Relaxed structures from a DFT study of interstitial Be at the threading edge (a-type) dislocation in AlN (P63mc)

They can include metastable forms and reference structures, such as a clean host or a free molecule. Learned potentials proposed many of the starting structures, and made any amorphous part.

The host after the guest has left (340 Al and 340 N atoms), relaxed in r2SCAN:
680
Lattice="26.4386 0 -0.0002 1.6211 26.9622 -0.0001 0 0 9.9566" pbc="T T T"
Al 20.899 19.003 0.004
Al 20.434 21.847 0.006
Al 23.994 21.876 0.013
N 6.086 8.859 1.841
N 8.931 9.11 1.82
N 22.162 16.228 1.84
N 18.969 0.175 1.897
N 22.224 0.17 1.897
N 15.691 0.285 1.898
N 25.511 0.271 1.896
N 2.398 0.44 1.896
N 12.375 0.461 1.897
N 5.732 0.623 1.899
N 9.043 0.68 1.904
N 20.61 2.819 1.893
N 23.833 2.847 1.893
N 17.392 2.871 1.895
N 0.656 2.954 1.894
N 14.137 2.998 1.899
N 3.969 3.131 1.897
N 10.814 3.201 1.893
N 7.351 3.361 1.907
N 19.06 5.512 1.89
N 22.21 5.49 1.888
N 25.377 5.547 1.889
N 15.915 5.608 1.892
N 2.134 5.686 1.893
N 12.758 5.771 1.886
N 5.369 5.924 1.899
N 8.552 6.429 1.886
N 20.656 8.189 1.881
N 23.706 8.205 1.88
N 17.616 8.268 1.883
N 26.735 8.32 1.879
N 14.612 8.42 1.885
N 3.258 8.53 1.874
N 11.664 8.601 1.877
N 19.184 10.94 1.875
N 22.166 10.89 1.872
N 25.14 10.977 1.872
N 16.234 11.105 1.88
N 1.63 11.189 1.874
N 13.309 11.298 1.879
N 4.519 11.459 1.866
N 10.458 11.605 1.861
N 7.439 11.673 1.852
N 20.687 13.595 1.863
N 23.635 13.617 1.863
N 17.771 13.782 1.874
N 26.54 13.847 1.872
N 14.856 13.992 1.879
N 3.007 14.099 1.873
N 11.953 14.22 1.873
N 5.951 14.291 1.868
N 8.963 14.324 1.868
N 19.3 16.434 1.865
N 25.019 16.485 1.866
N 1.481 16.748 1.875
N 16.404 16.676 1.878
N 4.44 16.932 1.875
N 13.473 16.871 1.878
N 7.455 17.009 1.875
N 10.481 16.988 1.877
N 20.87 19.103 1.854
N 23.444 19.128 1.854
N 18.059 19.333 1.874
N 26.281 19.377 1.873
N 15.097 19.514 1.881
N 2.83 19.552 1.879
N 12.06 19.636 1.882
N 5.895 19.659 1.881
N 8.982 19.687 1.882
N 20.442 21.82 1.904
N 23.971 21.839 1.903
N 17.065 22.043 1.897
N 27.347 22.067 1.896
N 4.179 22.235 1.891
N 13.804 22.225 1.893
N 7.4 22.327 1.89
N 10.597 22.322 1.891
N 18.893 24.539 1.901
N 22.207 24.452 1.901
N 25.53 24.546 1.9
N 2.431 24.734 1.896
N 15.565 24.734 1.897
N 5.74 24.901 1.895
N 12.265 24.919 1.897
N 9.012 24.982 1.896
Al 22.179 20.652 2.372
Al 18.657 21.063 2.449
Al 18.991 1.98 2.475
Al 22.225 1.974 2.474
Al 15.743 2.085 2.477
Al 25.484 2.069 2.474
Al 2.347 2.234 2.474
Al 12.455 2.24 2.482
Al 5.695 2.434 2.473
Al 9.05 2.51 2.477
Al 20.63 4.617 2.477
Al 23.806 4.643 2.476
Al 0.57 4.748 2.476
Al 17.464 4.67 2.479
Al 14.307 4.792 2.485
Al 3.815 4.924 2.474
Al 7.157 5.191 2.469
Al 19.113 7.307 2.479
Al 22.187 7.284 2.478
Al 25.259 7.341 2.479
Al 16.064 7.407 2.483
Al 1.859 7.476 2.48
Al 13.056 7.562 2.491
Al 4.819 7.689 2.477
Al 10.073 7.833 2.494
Al 7.594 8.042 2.454
Al 20.663 9.977 2.478
Al 23.678 9.992 2.477
Al 17.663 10.061 2.48
Al 26.668 10.112 2.477
Al 14.707 10.222 2.48
Al 3.165 10.327 2.473
Al 11.772 10.423 2.473
Al 6.046 10.618 2.47
Al 8.929 10.797 2.468
Al 19.183 12.72 2.476
Al 22.167 12.664 2.474
Al 25.147 12.757 2.474
Al 16.252 12.902 2.477
Al 1.629 12.984 2.473
Al 13.331 13.104 2.474
Al 4.534 13.239 2.473
Al 7.462 13.419 2.475
Al 10.434 13.361 2.477
Al 20.682 15.354 2.472
Al 23.654 15.377 2.471
Al 17.783 15.572 2.475
Al 26.545 15.636 2.473
Al 14.877 15.793 2.475
Al 3.013 15.887 2.475
Al 11.947 15.999 2.477
Al 5.965 16.062 2.476
Al 8.963 16.096 2.477
Al 22.167 17.955 2.453
Al 19.396 18.215 2.467
Al 24.935 18.269 2.466
Al 1.389 18.538 2.475
Al 16.52 18.474 2.475
Al 4.39 18.714 2.475
Al 13.544 18.66 2.476
Al 7.444 18.79 2.475
Al 10.508 18.77 2.475
Al 25.746 21.111 2.451
Al 2.597 21.324 2.467
Al 15.374 21.287 2.466
Al 5.814 21.442 2.471
Al 12.171 21.42 2.471
Al 8.996 21.472 2.472
Al 20.534 23.62 2.464
Al 23.884 23.633 2.464
Al 17.181 23.829 2.47
Al 27.246 23.849 2.47
Al 4.122 24.021 2.471
Al 13.874 24.016 2.472
Al 7.39 24.119 2.472
Al 10.623 24.115 2.473
Al 18.932 26.348 2.472
Al 22.215 26.269 2.471
Al 25.505 26.351 2.472
Al 2.39 26.525 2.473
Al 15.62 26.527 2.475
Al 5.718 26.698 2.472
Al 12.289 26.723 2.473
Al 9.016 26.789 2.472
Al 11.277 4.858 2.576
N 7.547 8.011 4.315
N 6.048 10.601 4.344
N 8.925 10.775 4.323
N 7.467 13.403 4.349
N 20.673 15.325 4.346
N 23.668 15.348 4.346
N 22.169 17.896 4.309
N 19.392 18.175 4.344
N 24.939 18.236 4.346
N 18.991 1.997 4.384
N 22.227 1.992 4.383
N 15.741 2.107 4.386
N 25.485 2.092 4.382
N 2.347 2.262 4.384
N 12.445 2.278 4.389
N 5.698 2.463 4.392
N 9.057 2.541 4.398
N 20.63 4.625 4.378
N 17.465 4.677 4.38
N 23.804 4.654 4.377
N 0.564 4.762 4.378
N 14.3 4.806 4.382
N 3.804 4.937 4.38
N 11.156 4.965 4.359
N 7.145 5.198 4.389
N 19.114 7.303 4.372
N 22.185 7.282 4.37
N 25.253 7.337 4.368
N 16.068 7.396 4.373
N 1.843 7.464 4.365
N 13.074 7.541 4.37
N 4.786 7.664 4.357
N 10.105 7.74 4.365
N 17.657 10.045 4.367
N 20.66 9.966 4.365
N 23.681 9.982 4.364
N 26.675 10.096 4.363
N 14.702 10.201 4.369
N 3.173 10.306 4.362
N 11.767 10.391 4.369
N 22.169 12.648 4.357
N 19.172 12.7 4.36
N 25.163 12.736 4.359
N 16.239 12.879 4.366
N 1.647 12.962 4.363
N 13.318 13.08 4.369
N 4.548 13.221 4.358
N 10.423 13.341 4.354
N 17.773 15.547 4.361
N 26.559 15.614 4.36
N 14.869 15.772 4.369
N 3.024 15.871 4.364
N 11.939 15.983 4.365
N 5.972 16.051 4.361
N 8.962 16.086 4.362
N 1.384 18.525 4.368
N 16.527 18.456 4.369
N 4.388 18.71 4.371
N 13.547 18.651 4.373
N 7.444 18.789 4.371
N 10.508 18.767 4.371
N 22.185 20.708 4.42
N 18.673 21.07 4.395
N 25.735 21.121 4.393
N 2.589 21.337 4.385
N 15.385 21.296 4.387
N 12.176 21.429 4.381
N 5.811 21.455 4.38
N 8.997 21.483 4.379
N 20.535 23.644 4.39
N 23.885 23.662 4.388
N 17.181 23.853 4.387
N 27.246 23.877 4.385
N 4.124 24.047 4.384
N 13.874 24.038 4.386
N 7.393 24.14 4.383
N 10.624 24.133 4.383
N 22.216 26.289 4.388
N 18.93 26.37 4.388
N 25.508 26.376 4.386
N 2.393 26.556 4.385
N 15.616 26.556 4.387
N 5.723 26.728 4.387
N 9.019 26.813 4.388
N 12.287 26.751 4.389
Al 10.817 3.257 4.95
Al 12.738 5.769 4.945
Al 5.346 5.934 4.943
Al 8.519 6.502 4.926
Al 8.917 9.06 4.938
Al 18.969 0.196 4.962
Al 22.227 0.193 4.962
Al 15.69 0.31 4.962
Al 25.516 0.299 4.961
Al 2.4 0.472 4.962
Al 12.373 0.492 4.961
Al 5.734 0.65 4.96
Al 9.041 0.701 4.96
Al 20.612 2.834 4.962
Al 17.394 2.887 4.962
Al 23.835 2.866 4.961
Al 0.655 2.978 4.959
Al 14.139 3.018 4.957
Al 3.965 3.156 4.957
Al 7.346 3.386 4.955
Al 19.063 5.517 4.963
Al 22.21 5.498 4.962
Al 15.919 5.612 4.961
Al 25.373 5.556 4.959
Al 2.123 5.695 4.954
Al 20.655 8.185 4.965
Al 23.706 8.201 4.964
Al 17.616 8.261 4.966
Al 26.733 8.311 4.964
Al 14.613 8.408 4.967
Al 3.251 8.512 4.962
Al 11.652 8.569 4.961
Al 6.08 8.837 4.951
Al 19.178 10.926 4.967
Al 22.167 10.878 4.966
Al 25.15 10.962 4.965
Al 16.225 11.086 4.966
Al 1.643 11.169 4.963
Al 13.297 11.273 4.965
Al 4.532 11.44 4.96
Al 7.446 11.648 4.957
Al 10.438 11.574 4.962
Al 20.682 13.575 4.966
Al 23.646 13.596 4.966
Al 17.759 13.76 4.965
Al 26.557 13.825 4.963
Al 14.843 13.968 4.965
Al 3.024 14.079 4.963
Al 11.936 14.196 4.966
Al 5.963 14.274 4.963
Al 8.96 14.31 4.962
Al 22.164 16.197 4.961
Al 19.298 16.404 4.963
Al 25.025 16.457 4.962
Al 1.488 16.728 4.966
Al 16.401 16.653 4.967
Al 4.446 16.918 4.967
Al 13.466 16.853 4.969
Al 7.457 17.001 4.966
Al 10.478 16.977 4.967
Al 20.899 19.003 4.984
Al 23.411 19.045 4.976
Al 18.092 19.305 4.973
Al 26.252 19.354 4.973
Al 2.819 19.546 4.971
Al 15.113 19.501 4.971
Al 12.065 19.632 4.969
Al 5.891 19.66 4.968
Al 8.982 19.688 4.967
Al 20.434 21.847 4.985
Al 23.995 21.876 4.992
Al 17.071 22.061 4.968
Al 27.345 22.09 4.969
Al 13.807 22.238 4.966
Al 4.177 22.253 4.966
Al 7.4 22.341 4.965
Al 10.598 22.334 4.965
Al 22.209 24.475 4.964
Al 18.89 24.564 4.964
Al 25.536 24.575 4.964
Al 2.434 24.764 4.964
Al 15.564 24.759 4.964
Al 5.743 24.926 4.963
Al 12.263 24.94 4.963
Al 9.012 25.001 4.963
N 6.086 8.859 6.82
N 8.931 9.11 6.798
N 4.519 11.459 6.844
N 10.458 11.605 6.839
N 7.439 11.673 6.83
N 20.687 13.595 6.842
N 23.635 13.617 6.841
N 5.951 14.291 6.846
N 8.963 14.324 6.847
N 22.162 16.227 6.818
N 19.3 16.434 6.843
N 25.018 16.485 6.844
N 20.87 19.103 6.833
N 23.444 19.127 6.831
N 18.969 0.175 6.876
N 22.224 0.17 6.875
N 15.691 0.285 6.877
N 25.511 0.271 6.875
N 2.398 0.44 6.874
N 12.375 0.46 6.875
N 5.732 0.623 6.878
N 9.043 0.68 6.882
N 20.61 2.819 6.871
N 23.833 2.847 6.871
N 17.392 2.871 6.874
N 0.656 2.954 6.872
N 14.137 2.998 6.877
N 3.969 3.131 6.875
N 10.814 3.201 6.871
N 7.351 3.361 6.886
N 19.06 5.512 6.868
N 22.21 5.49 6.867
N 25.377 5.547 6.868
N 15.915 5.608 6.87
N 2.134 5.687 6.871
N 12.758 5.771 6.864
N 5.369 5.924 6.878
N 8.552 6.429 6.865
N 20.656 8.189 6.859
N 23.706 8.205 6.858
N 17.616 8.268 6.861
N 26.735 8.32 6.857
N 14.612 8.42 6.863
N 3.258 8.53 6.852
N 11.664 8.601 6.855
N 19.184 10.94 6.853
N 22.165 10.89 6.85
N 25.14 10.977 6.851
N 16.234 11.105 6.858
N 1.63 11.189 6.853
N 13.309 11.298 6.857
N 17.771 13.782 6.853
N 26.54 13.847 6.851
N 14.856 13.992 6.857
N 3.007 14.099 6.851
N 11.953 14.22 6.851
N 1.481 16.748 6.854
N 16.404 16.676 6.856
N 4.44 16.932 6.854
N 13.473 16.871 6.857
N 7.455 17.009 6.854
N 10.481 16.988 6.855
N 18.058 19.333 6.853
N 26.281 19.377 6.852
N 15.097 19.514 6.859
N 2.83 19.553 6.858
N 12.06 19.636 6.861
N 5.894 19.659 6.86
N 8.982 19.687 6.86
N 20.442 21.82 6.883
N 23.971 21.838 6.882
N 17.065 22.043 6.876
N 27.347 22.067 6.874
N 4.179 22.235 6.87
N 13.804 22.225 6.871
N 7.4 22.327 6.869
N 10.597 22.322 6.869
N 18.893 24.539 6.88
N 22.207 24.452 6.879
N 25.53 24.546 6.879
N 2.432 24.734 6.874
N 15.565 24.734 6.875
N 5.74 24.901 6.873
N 12.265 24.919 6.875
N 9.012 24.982 6.874
Al 7.157 5.191 7.447
Al 7.594 8.041 7.432
Al 6.046 10.618 7.448
Al 8.929 10.797 7.446
Al 23.654 15.377 7.45
Al 22.167 17.955 7.431
Al 19.396 18.215 7.445
Al 24.935 18.269 7.444
Al 22.179 20.651 7.35
Al 18.657 21.063 7.427
Al 25.746 21.111 7.43
Al 2.597 21.324 7.446
Al 15.374 21.287 7.445
Al 5.814 21.442 7.449
Al 12.171 21.42 7.45
Al 20.534 23.62 7.442
Al 23.884 23.633 7.442
Al 17.181 23.829 7.448
Al 27.246 23.849 7.448
Al 4.122 24.021 7.45
Al 13.874 24.016 7.45
Al 22.216 26.269 7.449
Al 18.991 1.98 7.453
Al 22.225 1.974 7.452
Al 15.743 2.085 7.455
Al 25.484 2.069 7.453
Al 2.347 2.234 7.453
Al 12.456 2.24 7.461
Al 5.695 2.434 7.451
Al 9.05 2.51 7.455
Al 20.63 4.617 7.455
Al 23.806 4.643 7.454
Al 0.57 4.748 7.454
Al 17.464 4.67 7.457
Al 14.307 4.792 7.463
Al 3.815 4.924 7.452
Al 19.113 7.307 7.458
Al 22.187 7.284 7.456
Al 25.259 7.341 7.457
Al 16.064 7.407 7.461
Al 1.859 7.476 7.458
Al 13.056 7.562 7.469
Al 4.819 7.689 7.455
Al 10.073 7.833 7.472
Al 20.663 9.977 7.456
Al 23.678 9.992 7.455
Al 17.663 10.061 7.458
Al 26.668 10.112 7.455
Al 14.707 10.222 7.458
Al 3.165 10.327 7.452
Al 11.771 10.423 7.451
Al 19.183 12.72 7.455
Al 22.167 12.664 7.452
Al 25.147 12.757 7.453
Al 16.252 12.902 7.455
Al 1.629 12.984 7.452
Al 13.331 13.104 7.453
Al 4.534 13.239 7.452
Al 7.462 13.419 7.454
Al 10.434 13.361 7.455
Al 20.682 15.354 7.451
Al 17.783 15.572 7.453
Al 26.545 15.636 7.451
Al 14.877 15.793 7.454
Al 3.013 15.887 7.453
Al 11.947 15.999 7.456
Al 5.965 16.062 7.455
Al 8.963 16.096 7.455
Al 1.389 18.538 7.453
Al 16.52 18.473 7.453
Al 4.39 18.714 7.453
Al 13.544 18.66 7.454
Al 7.444 18.79 7.453
Al 10.508 18.77 7.454
Al 8.996 21.472 7.451
Al 7.39 24.119 7.451
Al 10.623 24.115 7.451
Al 18.932 26.348 7.451
Al 25.505 26.351 7.45
Al 2.391 26.525 7.451
Al 15.62 26.527 7.453
Al 5.718 26.698 7.45
Al 12.289 26.723 7.451
Al 9.016 26.789 7.45
Al 11.277 4.858 7.554
N 11.156 4.965 9.337
N 19.114 7.303 9.35
N 22.185 7.282 9.348
N 25.253 7.337 9.347
N 1.843 7.464 9.343
N 13.074 7.541 9.348
N 4.786 7.664 9.335
N 10.105 7.74 9.344
N 7.547 8.011 9.293
N 17.657 10.045 9.345
N 20.66 9.966 9.343
N 23.681 9.982 9.342
N 26.675 10.096 9.342
N 14.702 10.201 9.347
N 3.173 10.306 9.341
N 11.767 10.391 9.347
N 6.048 10.601 9.322
N 8.925 10.775 9.301
N 22.169 12.648 9.336
N 19.172 12.7 9.338
N 25.163 12.736 9.337
N 16.239 12.879 9.344
N 1.647 12.962 9.341
N 13.318 13.08 9.347
N 4.548 13.221 9.336
N 10.423 13.341 9.333
N 7.467 13.403 9.327
N 20.673 15.325 9.324
N 23.668 15.348 9.324
N 17.773 15.547 9.339
N 26.559 15.614 9.338
N 14.869 15.772 9.347
N 3.024 15.871 9.342
N 11.939 15.983 9.344
N 5.972 16.051 9.34
N 8.962 16.086 9.34
N 22.169 17.896 9.288
N 19.392 18.175 9.323
N 24.939 18.237 9.324
N 1.384 18.525 9.346
N 16.527 18.456 9.348
N 4.388 18.71 9.349
N 7.444 18.789 9.349
N 10.508 18.767 9.35
N 18.991 1.997 9.362
N 22.227 1.992 9.361
N 15.741 2.107 9.364
N 25.485 2.092 9.361
N 2.347 2.262 9.362
N 12.445 2.278 9.367
N 5.698 2.463 9.37
N 9.057 2.541 9.377
N 20.63 4.625 9.356
N 17.465 4.677 9.358
N 23.804 4.654 9.356
N 0.564 4.761 9.356
N 14.3 4.806 9.36
N 3.804 4.937 9.359
N 7.145 5.198 9.367
N 16.068 7.396 9.351
N 13.547 18.651 9.351
N 22.186 20.708 9.398
N 18.673 21.07 9.373
N 25.735 21.121 9.371
N 2.588 21.337 9.363
N 15.385 21.297 9.365
N 12.176 21.429 9.36
N 5.811 21.455 9.359
N 8.997 21.483 9.358
N 20.535 23.643 9.368
N 23.885 23.662 9.367
N 17.181 23.853 9.365
N 27.246 23.877 9.364
N 4.124 24.047 9.363
N 13.874 24.038 9.364
N 7.393 24.14 9.362
N 10.624 24.133 9.362
N 22.216 26.289 9.366
N 18.93 26.37 9.366
N 25.508 26.376 9.364
N 2.393 26.556 9.363
N 15.616 26.556 9.365
N 5.723 26.728 9.365
N 9.019 26.813 9.366
N 12.287 26.751 9.368
Al 18.969 0.196 9.94
Al 22.227 0.193 9.94
Al 15.69 0.31 9.94
Al 25.516 0.299 9.94
Al 2.4 0.472 9.94
Al 12.373 0.492 9.939
Al 5.734 0.65 9.938
Al 9.041 0.701 9.938
Al 20.612 2.834 9.94
Al 17.394 2.887 9.94
Al 23.835 2.866 9.939
Al 0.655 2.978 9.938
Al 14.139 3.018 9.935
Al 3.965 3.156 9.936
Al 10.817 3.257 9.928
Al 7.346 3.386 9.933
Al 19.063 5.517 9.941
Al 22.21 5.498 9.94
Al 15.919 5.612 9.939
Al 25.373 5.556 9.938
Al 2.123 5.695 9.933
Al 12.738 5.769 9.923
Al 5.346 5.934 9.922
Al 8.519 6.502 9.904
Al 20.655 8.185 9.943
Al 23.706 8.201 9.942
Al 17.616 8.261 9.944
Al 26.733 8.311 9.942
Al 14.613 8.408 9.945
Al 3.251 8.512 9.941
Al 11.652 8.569 9.94
Al 6.08 8.837 9.929
Al 8.917 9.06 9.916
Al 19.178 10.926 9.945
Al 22.167 10.878 9.944
Al 25.15 10.962 9.944
Al 16.225 11.086 9.945
Al 1.643 11.169 9.941
Al 13.297 11.273 9.943
Al 4.532 11.44 9.938
Al 7.446 11.648 9.936
Al 10.438 11.574 9.94
Al 20.682 13.575 9.945
Al 23.646 13.596 9.944
Al 17.759 13.76 9.943
Al 26.557 13.825 9.941
Al 14.843 13.968 9.944
Al 3.024 14.079 9.941
Al 11.936 14.196 9.944
Al 5.963 14.274 9.941
Al 8.96 14.309 9.941
Al 22.165 16.197 9.939
Al 19.298 16.403 9.942
Al 25.025 16.458 9.94
Al 1.488 16.728 9.944
Al 16.401 16.653 9.945
Al 4.446 16.918 9.945
Al 13.466 16.853 9.947
Al 7.457 17.001 9.944
Al 10.478 16.977 9.945
Al 2.819 19.546 9.949
Al 15.113 19.501 9.949
Al 12.065 19.632 9.947
Al 5.891 19.66 9.946
Al 8.982 19.688 9.946
Al 17.071 22.061 9.947
Al 27.344 22.09 9.947
Al 13.807 22.238 9.944
Al 4.177 22.253 9.944
Al 7.4 22.341 9.943
Al 10.598 22.334 9.943
Al 22.209 24.475 9.942
Al 18.89 24.564 9.942
Al 25.536 24.575 9.943
Al 2.434 24.764 9.942
Al 15.564 24.759 9.942
Al 5.743 24.926 9.942
Al 12.263 24.94 9.941
Al 9.012 25.001 9.941
Al 23.411 19.045 9.955
Al 18.092 19.305 9.951
Al 26.252 19.354 9.951
